DFT results

| crystal | space group | case | method | remark | result |
|---|---|---|---|---|---|
| initially clean (10-10) facet of wurtzite-phase ZnO with HCl adsorbed to an areal density of 3.0 × 10¹⁴ cm⁻² | - | periodic surface cell, 1.34 nm² in area | r2SCAN+rVV10 | - | mean Bader charge (added H bonded to 1 O) 0.60 e; mean H-O bond length (added H bonded to 1 O) 0.972 Å |
| gaseous CoBr3 | - | name: cobalt tribromide | CCSD(T)//ωB97X-D3(BJ) | not checked against measurements | vertical ionization energy 10.32 eV; adiabatic ionization energy (the cation is rearranged) 9.82 eV; adiabatic electron affinity 4.40 eV |
| SiBrI on Si-terminated tetragonal MoSi2(112) | - | - | rev-vdW-DF2 | - | shortest bond from adsorbate Si to surface Si 2.28 Å; shortest bond from adsorbate Si to surface Mo 2.54 Å; Br-Si bond length within the adsorbate 2.27 Å; Si-I bond length within the adsorbate 2.51 Å |
| CH2NC* dissociation into CH2* and CN* on the Co/Si-terminated CoSi(100) surface | - | - | rev-vdW-DF2 | this method missed its lab check | activation barrier from the adsorbed reactant 1.04 eV |
| orthorhombic ZrO2 (Pca21, No. 29) with 6.25% of its cations replaced by Y, one (001) cation plane being filled before the adjacent one is started, and 1.56% of its O sites left vacant to balance the charge | - | fully relaxed (zero stress), Zr30Y2O63 supercell, single ferroelectric domain, Voigt axes 1 ∥ long lattice vector and 3 ∥ P counted from fluorite | LDA | not checked against measurements | piezoelectric constant d33 -1.2 pm/V; piezoelectric constant d31 4.4 pm/V; piezoelectric constant d32 -5.3 pm/V; piezoelectric constant d15 1.5 pm/V; piezoelectric constant d24 14.3 pm/V; piezoelectric constant d33,f of a clamped film (along c) -1.75 pm/V |
| monolayer H-MoTe2 on a polar monolayer of α-In2Se3 | - | 2×2 on √3×√3 cells, rotated by 30°, the polar layer strained to fit, the polar layer's dipole away from H-MoTe2, which lies on its sixfold side | r2SCAN+rVV10 | not checked against measurements; rough, as the gap is nearly or fully closed | valence band offset (H-MoTe2's edge minus the polar layer's) 1.343 eV; valence band edge of H-MoTe2 relative to the vacuum below the polar layer -4.210 eV; conduction band offset (H-MoTe2's edge minus the polar layer's) 1.201 eV; conduction band edge of H-MoTe2 relative to the vacuum below the polar layer -3.020 eV |
| polar Pca2₁ orthorhombic Hf0.5Zr0.5O2 | - | Hf16Zr16O64 SQS (one configuration), (111) film strained biaxially by +3%, collective polarization reversal with role reversal of polar and spacer layers | PBEsol | not checked against measurements | spontaneous polarization (half the charge switched along c) 44.8 μC/cm² |
| SiCl4/hexagonal La2O3(0001) (clean) | - | 0.83 intact molecules per nm² | r2SCAN+rVV10 | at best metastable, as a reacted form is lower in r2SCAN+rVV10 | shortest bond from adsorbate Cl to surface La 3.02 Å; shortest bond from adsorbate Si to surface O 1.68 Å; largest change in Si-Cl bond length on adsorption 0.155 Å |
| the gas-phase reaction Si(SiMe3)4 → Si(SiMe3)3 + SiMe3 | - | - | ωB97M-V//PBE0-D3(BJ) | - | bond dissociation enthalpy at 298 K 333.3 kJ/mol; Gibbs energy of reaction at 298 K and 1 bar 266 kJ/mol; Gibbs energy of reaction at 500 K and 1 bar 220 kJ/mol; Gibbs energy of reaction at 700 K and 1 bar 175 kJ/mol |
| AlCpI2 adsorbed on Al-terminated Al3Ti(110) | - | - | RPBE//rev-vdW-DF2 | the same calculation in rev-vdW-DF2 missed its lab check; some starts fell apart, so it may be short-lived | adsorption energy (negative if bound) -1.00 eV; formation energy (against Al(s), CH4(g), HI(g) and H2(g)) 3.62 eV |
| zinc-blende Ge0.5Si0.5 | F-43m, No. 216 | Si-site Ru (Ru(Si)), ordered approximant, 1×10²⁶ neutral defects/m³ | PBEsol (partly with r2SCAN force constants) + T-matrix and Boltzmann transport | the same calculation in r2SCAN missed its lab check; from a small supercell, whose images affect the defect strongly; the real, disordered material conducts heat much less well | lattice thermal conductivity at 300 K (free paths limited by boundaries to 20 nm) 7.35 W/(m K); lattice thermal conductivity at 300 K (free paths limited by boundaries to 100 nm) 14.9 W/(m K); lattice thermal conductivity at 300 K (free paths limited by boundaries to 1000 nm) 26.7 W/(m K) |
| Ru(0001) (clean surface) | - | C atom (bonded to 2 O and C) of intact adsorbed acetic acid, surface concentration Γ = 0.99 nm⁻² | r2SCAN on r2SCAN+rVV10 geometries | - | Bader charge of C (ground state) 1.58 e; Bader charge of C (with the core hole, counting its charge) 0.33 e; adsorbate's gain of Bader electrons with the core hole (which overstates the charge transfer) 0.92 |
| an O vacancy near the interface of SiO2 on Si3N4 | - | 1.5 Å into the amorphous SiO2 from interface 1, at a site bonded to 2 Si, Fermi level at the VBM of amorphous Si3N4, against O2 molecules | r2SCAN | one site in one model; not converged with the cell's size; not checked against measurements | formation energy (charge +2) 6.25 eV |
| Si(100)-(2×1):F with F–Si–Si–F dimers | - | Cl atom (in Cl2HSi; bonded to Si; one of 2 alike) of reacted SiHCl3 (split into Cl2FHSi (with F from the slab, with no bond to the surface) and Cl (on Si)), surface concentration Γ = 0.85 nm⁻² | r2SCAN ΔSCF on r2SCAN+rVV10 geometries | its lab check passed, but had no case like this; other products may be lower | core-level Cl 2p3/2 binding energy (from the vacuum level of the adsorbate-free surface, calibrated to one measured line) 205.89 eV |
| In-Zn-O in the amorphous phase (In:Zn at. ratio 1:5) | - | O atom (bonded to 4 Zn; 3.34 Å from the defect) at interstitial H (charge -1; as H on metal; nearest metals Zn at 1.6 Å, Zn at 1.7 Å, Zn at 2.7 Å, Zn at 2.8 Å and In at 2.8 Å) | r2SCAN | such values missed their lab check; a learned potential made the glass; usually not the lowest form at this charge | quadrupole coupling C_Q of ¹⁷O 3.12 MHz; field-gradient asymmetry η 0.58 |
| In-Ga-O in the amorphous phase (In:Ga at. ratio 2:1) | - | O atom (of a hydroxyl; neighbours In at 2.11 Å (which has 5 O), In at 2.25 Å (5 O), In at 2.31 Å (6 O); H at 0.989 Å; 0.99 Å from the defect) at interstitial H (charge +1; as a hydroxyl; nearest metals In at 2.5 Å, In at 2.6 Å, Ga at 2.6 Å, In at 2.6 Å and In at 2.7 Å) | r2SCAN | such values missed their lab check; a learned potential made the glass | quadrupole coupling C_Q of ¹⁷O -4.39 MHz; field-gradient asymmetry η 0.51 |
| H_i in a-In-Ga-Zn-O (In:Ga:Zn = 2:2:1) | - | site-averaged (n = 5), hydroxyl O bound to 1 In and 1 Ga | HSE06 | a learned potential made the glass; not checked against measurements | lowest single-hop barrier (charge +1, the proton moves to another O) 0.68 eV |
| gaseous Sb(SiH3) | - | name: (silyl)antimony | ωB97M-V//ωB97X-D3(BJ) | - | Sb 5p share of the extra electron's orbital in the relaxed anion 92 %; H 1s share of the extra electron's orbital in the relaxed anion 5 %; root-mean-square radius of the extra electron's orbital in the relaxed anion 2.0 Å |
| α-quartz silica | P3221, No. 154 | Si-site Ir (Ir(Si)), spin-polarized, total moment 0 μB at charge state +1 and 1 μB at charge state 0, not the lowest-energy structure but a metastable one at charge state 0 | DD-r2SCAN | a lower electronic state was found; the carrier changes its orbital on the way; such barriers missed their lab check, and real ones can be far lower | classical capture barrier from the configuration-coordinate curves (hole capture at charge 0) 1.80 eV; Marcus capture barrier (hole capture at charge 0) 0.84 eV |
| sodium–iron neutral-atom pair in isolation | - | lowest state identified, spin-unrestricted SCF | scalar-relativistic Hartree-Fock | unlike r2SCAN's | net number of unpaired spins (0.9 Å apart) 3; net number of unpaired spins (1.2 Å apart) 3; net number of unpaired spins (1.3 Å apart) 3; net number of unpaired spins (1.6 Å apart) 5; net number of unpaired spins (1.8 Å apart) 5; net number of unpaired spins (2 Å apart) 5 |
| a-Ga2O3 | - | Ga atom (bonded to 4 O; to 5 O without the defect; 2.45 Å from the defect) at an O vacancy holding one H (charge -1; as H on metal; the missing O was bonded to 3 Ga; nearest metals Ga at 1.6 Å, Ga at 1.9 Å, Ga at 2.4 Å, Ga at 3.2 Å and Ga at 3.5 Å) | LAK on r2SCAN geometries | such values missed their lab check; a learned potential made the glass; metals trap two of the electrons, and in HSE06 such forms are almost never as stable as charge +1 | quadrupole coupling C_Q of ⁷¹Ga 27.7 MHz |
| gallium arsenide | - | Ga-site Cu (Cu(Ga)), charge state -2 | r2SCAN | such values missed their lab check; one k-point can split like atoms by about 0.3 eV | initial-state As 3d binding-energy shift from the perfect crystal (mean over 4 atoms 2.4 Å from the defect's centre) -0.92 eV |
| N_O in a-InGaZnO4 | - | host O site (original neighbors: Ga 1.81 Å, Zn 2.00 Å, In 2.10 Å), Fermi level: CBM, references: 1/2 N2, 1/2 O2 | DD-PBE0 | a learned potential made the glass; not checked against measurements, and a related check on crystals missed; one site in one model | formation energy (charge +1) 5.91 eV; formation energy (charge -1) 3.72 eV |
| In-Zn-O in the amorphous phase (In:Zn at. ratio 1:2) | - | hydroxyl's H at interstitial H (charge -1; with two electrons trapped on metals) | HSE06 on r2SCAN geometries | such values missed their lab check, which had only other elements; a learned potential made the glass; most sites may ionize in a larger cell; some sites include a lasting rearrangement of the glass; most sites are probably less stable than at charge +1 | size of the quadrupole coupling C_Q of ²H (mean over 8 sites) 0.242 MHz; size of the quadrupole coupling C_Q of ²H (lowest of 8 sites) 0.174 MHz; size of the quadrupole coupling C_Q of ²H (highest of 8 sites) 0.293 MHz; scatter (1σ) of the size of the quadrupole coupling C_Q of ²H (over 8 sites) 0.045 MHz |
| monoclinic (P21/c) HfO2 with La on 18.8% of the cation sites and compensating vacancies on 4.69% of the O sites | - | stress-free, one quasi-random Hf26La6O61 cell | HSE06 | not checked against measurements | calculated band gap (counting any defect levels) 5.46 eV |
| In-Ga-O in the amorphous phase (In:Ga at. ratio 1:1) | - | O atom (neighbours In at 2.07 Å (which has 5 O), In at 2.07 Å (6 O), In at 2.08 Å (6 O)), defect-free, melt-quenched sample 2 | HSE06 ΔSCF on r2SCAN geometries | not checked against measurements; a learned potential made the glass | core-level O 1s binding-energy shift (relative to its element's mean in the defect-free film) -0.52 eV |
| t-hafnium oxide | - | Hf-site Cr (Cr(Hf)) | HSE06 | less sure for a partly filled d or f shell; the host's gap may be too narrow; this method missed its lab check | transition level above valence band (0/-1) 2.17 eV; transition level below conduction band (0/-1) 4.14 eV; transition level above valence band (-1/-2) 4.17 eV; transition level below conduction band (-1/-2) 2.15 eV |
| *Al(CH3)I → *Al(CH3) + *I on theta-CuAl2(001) (Al-terminated) | - | - | harmonic transition-state theory on RPBE//rev-vdW-DF2 | - | log10 of the forward rate constant in s⁻¹ (200 °C) 10.4; log10 of the forward rate constant in s⁻¹ (300 °C) 10.8; log10 of the forward rate constant in s⁻¹ (400 °C) 11.2; log10 of the backward rate constant in s⁻¹ (300 °C, per site at unit coverages) 12.1 |
| (0001) surface of AlN with three quarters of the topmost aluminum atoms capped by OH and the remainder by H2O | - | etch step *Al + *OH + HF(g) → *Al-F + H2O(g) (HF turning OH into H2O), periodic surface cell, 1.00 nm² in area | rev-vdW-DF2//r2SCAN+rVV10 | not checked against measurements; other bonds change too; the polar slab has an unscreened field; the surface is metastable, as it has a lower form | activation barrier (from the adsorbed state) 0.59 eV |
| P-doped wurtzite Al0.75Sc0.25N (8.33% anion substitution) | - | zero stress, one Al36Sc12P4N44 special quasirandom structure (SQS) | HSE06 | this method missed its lab check | calculated band gap (counting any defect levels) 2.82 eV |
| antiparallel-stacked HfS2 bilayer in the AbC AcB configuration | - | strain: +4% biaxial, stacking order: bottom → top, anions: uppercase | HSE06 on r2SCAN+rVV10 geometries | not checked against measurements | calculated band gap 2.37 eV |
| H-transfer step from adsorbed CH3NH2 to the Mo(110) surface, CH3NH2* → CH2NH2* + H* | - | - | r2SCAN+rVV10//rev-vdW-DF2 | not checked against measurements | reaction energy (each species adsorbed separately) -0.66 eV |